crystal, symmetry, case, method, remark, result
orthorhombic WMoIrCu, Pmm2, +2% uniaxial strain along [010], PET-OMat-S (machine-learned potential), -, "energy relative to the unstrained cell 6.435 meV/atom; uniaxial stress, positive in tension 6.931 GPa"
monoclinic W₅Mo₇, P2/m, -2% biaxial strain in the (001) plane, r2SCAN, -, "energy relative to the unstrained cell 20.44 meV/atom; mean in-plane stress, positive in tension -10.53 GPa"
layered perovskite Sr₂Nb₂O₇, Cmc2₁, -4.5% biaxial strain in the (001) plane, r2SCAN, -, "energy relative to the unstrained cell 33.68 meV/atom; mean in-plane stress, positive in tension -8.407 GPa; hole mass (harmonic mean over directions) 2.989 m_e"
rhombohedral Cd₂Zn₃STe₄, R3m, +2.25% shear strain between [1-100] and [11-20], MACE-MPA-0 (machine-learned potential), -, energy relative to the unstrained cell 0.625 meV/atom; shear stress 0.283 GPa
trigonal Mg₂SiO₄, P3̄m1, "-2.25% uniaxial strain along [1-100], other dimensions held", rigid-ion Morse (force field), -, "energy relative to the unstrained cell 2.877 meV/atom; uniaxial stress, positive in tension -3.969 GPa"
triclinic Zr₂Mo₃WO₁₆, P1, +1% biaxial strain in the (001) plane, PBEsol, -, "energy relative to the unstrained cell 1.256 meV/atom; mean in-plane stress, positive in tension 1.877 GPa"
orthorhombic La₂Ni₂Au, Cmmm, -2.4% biaxial strain in the (001) plane, MACE-MPA-0 (machine-learned potential), -, "energy relative to the unstrained cell 8.194 meV/atom; mean in-plane stress, positive in tension -2.553 GPa"
51R-SiC, -, +3.6% uniaxial strain along [0001], MACE-MPA-0+D3(BJ) (machine-learned potential), -, "energy relative to the unstrained cell 21.78 meV/atom; uniaxial stress, positive in tension 18.26 GPa"
monoclinic Sn₃Ge₇Si₂, Cm, -2% biaxial strain in the (010) plane, PET-OMat-S (machine-learned potential), -, "energy relative to the unstrained cell 7.525 meV/atom; mean in-plane stress, positive in tension -2.326 GPa"
InAlS3, P63/mmc, -1% biaxial strain in the (10-10) plane, PET-MAD-S 1.6 (machine-learned potential), -, "energy relative to the unstrained cell 1.477 meV/atom; mean in-plane stress, positive in tension -1.181 GPa"
trigonal InAl₂, P3̄m1, -2% biaxial strain in the (0001) plane, r2SCAN, doubtful, energy relative to the unstrained cell 7.000 meV/atom
Cu4Al, P213, +2% biaxial strain in the (001) plane, EAM (force field), -, "energy relative to the unstrained cell 4.751 meV/atom; mean in-plane stress, positive in tension 2.704 GPa"
epsilon-FeSi, -, -1.5% biaxial strain in the (110) plane, PBEsol, -, "energy relative to the unstrained cell 8.014 meV/atom; mean in-plane stress, positive in tension -8.071 GPa"
ordered SnSe₀.₅Te₀.₅, -, "isolated sheet, +2.4% biaxial strain in its plane", r2SCAN-L, -, "energy relative to the unstrained cell 5.613 meV/atom; mean in-plane stress, positive in tension 1.637 N/m"
Bi4SSeTe4, R3m, -1% uniaxial strain along [11-20], rev-vdW-DF2, -, "energy relative to the unstrained cell 0.540 meV/atom; uniaxial stress, positive in tension -0.535 GPa"
trigonal Sn₃Ge₂Si₇, P3m1, +1% biaxial strain in the (11-20) plane, GFN1-xTB (tight binding), -, "energy relative to the unstrained cell 1.841 meV/atom; mean in-plane stress, positive in tension 1.231 GPa"
scheelite-type ScVO4, I41/a, -2.4% uniaxial strain along [110], r2SCAN, -, "energy relative to the unstrained cell 1.751 meV/atom; uniaxial stress, positive in tension -2.060 GPa"
monoclinic Fe₂Pd₅, C2/c, "-2.4% uniaxial strain along [010], other dimensions held", MACE-MPA-0 (machine-learned potential), -, "energy relative to the unstrained cell 6.910 meV/atom; uniaxial stress, positive in tension -6.484 GPa"
tetragonal W₄Mo₃, I4/mmm, -1% uniaxial strain along [110], PBEsol, -, "energy relative to the unstrained cell 1.992 meV/atom; uniaxial stress, positive in tension -3.859 GPa"
orthorhombic ordered Zr₀.₅Ti₀.₅O₂, Pmmm, -2.4% uniaxial strain along [010], SevenNet-l3i5 (machine-learned potential), -, "energy relative to the unstrained cell 8.093 meV/atom; uniaxial stress, positive in tension -9.027 GPa"
orthorhombic Sc₈AsPBi₆, Immm, +1% biaxial strain in the (100) plane, SevenNet-l3i5 (machine-learned potential), -, "energy relative to the unstrained cell 1.412 meV/atom; mean in-plane stress, positive in tension 0.877 GPa"
monoclinic BaCa₅O₆, C2/m, +1.5% biaxial strain in the (001) plane, PBEsol, -, "energy relative to the unstrained cell 3.919 meV/atom; mean in-plane stress, positive in tension 3.002 GPa"
La5Ag4Sn, P4/mmm, +2.25% shear strain between [110] and [001], PET-OMat-S (machine-learned potential), -, energy relative to the unstrained cell 0.895 meV/atom; shear stress 0.443 GPa
monoclinic BeAs₂, C2/c, "+1.6% biaxial strain in the (001) plane, other dimensions held", MACE-MPA-0 (machine-learned potential), -, "energy relative to the unstrained cell 5.126 meV/atom; mean in-plane stress, positive in tension 2.542 GPa"
A15 V₃Pt, Pm3̄n, "+2% biaxial strain in the (001) plane, other dimensions held", PET-OMat-S (machine-learned potential), -, "energy relative to the unstrained cell 16.61 meV/atom; mean in-plane stress, positive in tension 9.224 GPa"
orthorhombic Pt₃AgCu₄, Pmm2, "-3% uniaxial strain along [010], other dimensions held", PET-MAD-S 1.6 (machine-learned potential), -, "energy relative to the unstrained cell 7.810 meV/atom; uniaxial stress, positive in tension -6.182 GPa"
trigonal SrCuTeO₆, P3̄1c, +2.4% biaxial strain in the (0001) plane, PET-OMat-S (machine-learned potential), -, "energy relative to the unstrained cell 10.41 meV/atom; mean in-plane stress, positive in tension 4.736 GPa"
orthorhombic TiTa₂Ge₆, C222, +0.8% uniaxial strain along [001], BEEF-vdW, doubtful, energy relative to the unstrained cell 0.867 meV/atom
hexagonal NaBeAs, P6₃/mmc, -1% biaxial strain in the (10-10) plane, PBEsol, -, "energy relative to the unstrained cell 1.629 meV/atom; mean in-plane stress, positive in tension -1.152 GPa"
rhombohedral BaNiF₆, R3̄m, +3% biaxial strain in the (0001) plane, SevenNet-l3i5 (machine-learned potential), -, "energy relative to the unstrained cell 6.385 meV/atom; mean in-plane stress, positive in tension 2.216 GPa"
cubic Cs₂TlAlCl₆, Fm3̄m, +1.5% biaxial strain in the (111) plane, PET-OMat-S+D3(BJ) (machine-learned potential), -, "energy relative to the unstrained cell 1.107 meV/atom; mean in-plane stress, positive in tension 0.374 GPa"
rhombohedral ZnCN₂, R3̄m, +1% uniaxial strain along [1-100], rev-vdW-DF2, -, "energy relative to the unstrained cell 0.363 meV/atom; uniaxial stress, positive in tension 1.165 GPa"